First-principles data

Calculations on an O vacancy holding one H (charge 0; as H on metal; the missing O was bonded to 2 In and 1 Zn; nearest metals In at 1.6 Å, Zn at 2.4 Å, In at 2.4 Å, Ga at 3.0 Å and In at 3.7 Å) in amorphous InGaZnO4 of low density (4.75 g/cm³) with HSE06 on r2SCAN geometries (remark: not checked against measurements; a learned potential made the glass; it may ionize in a larger cell; this form is never the stable one in HSE06) yield a standard deviation of the whole ESR pattern from In, Ga and H hyperfine splittings of 317.6 mT, a standard deviation of the whole ESR pattern from In, Ga and H hyperfine splittings (without the nucleus that adds most) of 78.2 mT and a participation ratio of the spin (as a share of a cell of about 170 atoms) of 0.047.
With rev-vdW-DF2//r2SCAN+rVV10, we obtain for the reaction SnI* + 3 F* → Sn vacancy + SnF3I(g) at a top Sn atom (originally bonded to 5 O and 1 F) on fluorinated rutile SnO2(110), with 9.3 F per nm² (1.29 nm² cell) (remark: not checked against measurements; sensitive to the slab's thickness) a desorption energy of the etch product of 4.44 eV.
With r2SCAN+rVV10, we obtain for 2H-MoSe2 (space group P63/mmc) with Cl replacing 1% of the Se atoms (3.2×10²⁰ cm⁻³) (bulk layered crystal, periodic array of neutral dopants, at the undoped r2SCAN+rVV10 lattice, a competing form, site symmetry m) (remark: not checked against measurements) an energy relative to the preferred form with site symmetry 3m of -0.02 eV, a mean nearest-neighbor distance of Cl of 2.565 Å, a shortest nearest-neighbor distance of Cl of 2.498 Å, a longest nearest-neighbor distance of Cl of 2.700 Å, a displacement of Cl from the lattice site of 0.10 Å and a magnetic moment per dopant of 0.98 μB.
With r²SCAN, we obtain for migration of the cadmium interstitial in divanadium nitride (P-31m) a Bader charge of Cd (in the lowest state) of -0.85 e, a magnetic moment of Cd (in the lowest state) of 0 μB, a relaxation volume (in the lowest state) of 22.9 Å³ and a shortest Cd-V distance (in the lowest state) of 2.35 Å.
With HISS, we obtain for copper on the gallium site near the interface of a-Al2O3 on a-InGa3Zn2O8 (0.4 Å into the amorphous InGa3Zn2O8 from interface 1, at a site bonded to 4 O) (remark: one site in one model; not converged with the cell's size) an effective correlation energy U (charge -1) of 1.72 eV.
With harmonic transition-state theory on optB88-vdW//rev-vdW-DF2, we obtain for the reaction ZrCpCl* → ZrCl* + (Cp)* on Al-terminated D023-ZrAl3(110) (remark: the same calculation in rev-vdW-DF2 missed its lab check on barriers; a much lower path may exist; DFT didn't follow the whole path) a log10 of the forward rate constant in s⁻¹ (200 °C) of -3.8, a log10 of the forward rate constant in s⁻¹ (300 °C) of -0.8, a log10 of the forward rate constant in s⁻¹ (400 °C) of 1.4 and a log10 of the backward rate constant in s⁻¹ (300 °C, per site at unit coverages) of 7.6.
With binary-encounter-Bethe (BEB) theory on G0W0 levels//ωB97X-D3(BJ), we obtain for gaseous SnCl2(PMe3) (name: dichloro(trimethylphosphine)tin) (remark: this method missed its lab check) a peak total electron-impact ionization cross section of 25.2 Å².
With ωB97X-D3(BJ), we obtain for a gas-phase ligand-exchange intermediate (reactants SnCl2 + AlI3, products SnClI + AlClI2) (singlet, with both the old and the new bonds) a Al-Cl distance (bond that the reaction forms) of 2.23 Å and a Al-Cl Mayer bond order (bond that the reaction forms) of 0.77.